formula  symmetry  case  theory  remark  result
AgGe2As3  Cc, monoclinic  -  a learned potential, on slabs that it relaxed and DFT didn't  -  Wulff-averaged surface energy from slabs optimized by a machine learning interatomic potential without DFT relaxation 0.662 J m-2; surface area share of the dominant form in the equilibrium morphology (slabs relaxed by ML potential, not DFT) 26 %; equilibrium morphology flatness from MLFF-optimised slabs without DFT re-optimisation 1.14; Wulff shape elongation (MLIP-relaxed slabs, no DFT relaxation) 1.01; Wulff particle sphericity Ψ (surface slabs relaxed by a machine-learning force field, not DFT) 0.95
Ca4Sb2Te  I-42d  neutral Ca vacancy, Ca-rich  r2SCAN meta-GGA  -  ΔEf 3.4 eV
CdIn4P4S  R3m, rhombohedral  -  G0W0@r2SCAN (with r2SCAN's spin-orbit coupling added)  -  minimum vertical band gap from one-shot GW with spin-orbit coupling 1.32 eV; calculated difference between the direct and fundamental band gaps (G0W0+SOC) 0.00 eV
Bi3InTa4O16  P1  (04-1) surface  r2SCAN meta-GGA  -  surface energy 1.0 J m-2
AgAu4Sn  C2/m  -  r2SCAN meta-GGA  -  net magnetization 0.0 μ_B/atom
Zr2TiO6  Pbcn, orthorhombic  -  r2SCAN, quasi-harmonic to first order  -  mean linear thermal expansion coefficient at room temperature from r2SCAN 12.1 ×10⁻⁶ K⁻¹; linear thermal expansivity α averaged from 300 K to 1000 K using the r2SCAN meta-GGA 13.6 ×10⁻⁶ K⁻¹; r2SCAN Grüneisen parameter γ at room temperature 1.94; αV BT (300 K, r²SCAN) 5.47 MPa/K
PbMo2O5(SeO3)2  P-1, triclinic  -  HSE06 hybrid DFT  -  net magnetization 0.0 μ_B/atom
PtGaSn  P4/nmm, tetragonal  -  r2SCAN+rVV10  -  modulus of rigidity (G) 30 GPa; E-modulus 84 GPa
AgIn2SbTe2  I-4m2  -  HSE06 hybrid DFT  -  calculated direct band gap 0.50 eV; bandgap calculated with spin–orbit coupling (SOC) 0.27 eV
In8GeSi7O28  Cm, monoclinic  -  B3LYP  -  net magnetization 0.0 μ_B/atom
NbGaGe (110)  Fdd2, orthorhombic  -  r2SCAN+rVV10  -  E_vac − EF 4.5 eV
VMn2B4 (110)  Immm, orthorhombic  -  r2SCAN meta-GGA  -  surface energy 2.7 J m-2
ScInS3  C2/m, monoclinic  -  r2SCAN+rVV10  -  ΔHf -1.4 eV atom⁻¹
Mg2TeSe  R3m, rhombohedral  Bi replacing Te (BiTe)  the study of a defect (r2SCAN+rVV10, along one configuration coordinate)  -  defect luminescence FWHM at room temperature 0.37 eV; total Huang-Rhys (HR) factor of the defect centre 15.5
Ca2MgWO6  P21/c  -  r2SCAN meta-GGA  -  self-trapping energy of the hole polaron 0.85 eV; depth of the hole polaron level 2.23 eV
tantalum monoarsenide  I41md, tetragonal  -  r2SCAN meta-GGA  -  calculated density 12.25 g/cm^3; formation energy with respect to competing phases -54 meV/atom; cohesive energy per atom 6.05 eV atom⁻¹; N(EF) 0.05 per eV per atom
K3Ca2F7  I4/mmm  (101) surface  r2SCAN+rVV10  perhaps lowered by a distortion  surface energy 0.4 J m-2
Ca4Zr3TaV8O32  I-42m, tetragonal  -  r2SCAN meta-GGA  -  bulk modulus B0 153 GPa
Ra6VO8  Fm-3m, cubic  -  r2SCAN meta-GGA  -  ΔHf -2.5 eV atom⁻¹
scandium monosilicate  C2/c, monoclinic  -  DD-RSH-CAM  -  calculated DD-RSH-CAM Eg(min. direct) − Eg(fundamental) 0.11 eV
6H hexagonal perovskite Ba3SrTa2O9 (0001)  -  -  r2SCAN meta-GGA  -  surface energy 0.9 J m-2
MnFe6Co5 (021)  Cmmm, orthorhombic  -  r2SCAN meta-GGA  -  E_vac − EF 4.0 eV
Dy5InAl2  I4/mcm, tetragonal  -  r2SCAN meta-GGA  -  bulk modulus B0 56 GPa
Zr12Zn12O  F-43m, cubic  spin polarisation off  r2SCAN meta-GGA  -  calculated density 7.25 g/cm^3; cohesive energy per atom 4.08 eV atom⁻¹; N(EF) 0.774 per eV per atom
Cu8AlSi2  P-3m1, trigonal  -  r2SCAN meta-GGA  -  volume per atom 12 Å3/atom
Cu24Al7Pb  Imm2, orthorhombic  -  r2SCAN meta-GGA  -  volume per atom 12 Å3/atom
Ni8GeSi7  P-1  (1-11) surface  r2SCAN meta-GGA  on (1−11), with the saddle 0.28 eV below the gas  activation barrier Ea for dissociative adsorption of H2S(g) calculated with the r2SCAN functional 0.00 eV
TlRe6Se8Cl3  P-1  As on Se's site  the study of a defect (r2SCAN+rVV10, along one configuration coordinate)  -  total Huang-Rhys (HR) factor of the defect centre 5.7; RT width of the acceptor PL band 0.21 eV
MgZnSeS  Pna21, orthorhombic  -  the study of doping limits (r2SCAN+rVV10, against HSE06's band edges)  -  p-type dopability limit above the valence band edge 0.00 eV; n-type doping limit below the CBM 0.16 eV
Heusler LiNi2Sn  -  interstitial H (H_{i})  r2SCAN meta-GGA  -  single-atom hydrogen binding energy in the host -0.36 eV; relaxation volume of one H interstitial 4.2 Å³; ΔM_tot of the cell on adding one H atom 0.00 Bohr magnetons
Cd5OS4  I-4m2  (100) surface  HSE06, as a correction to r2SCAN+rVV10  -  IP (HSE06) 6.63 eV; depth of the HSE06 conduction band minimum below the vacuum level 4.86 eV
Ga6SnTe10  C2  -  r2SCAN+rVV10, with faces that a learned potential relaxed and DFT didn't  -  formation energy of a 5 nm nanoparticle from MLIP-relaxed slabs (no DFT relaxation) -0.274 eV atom⁻¹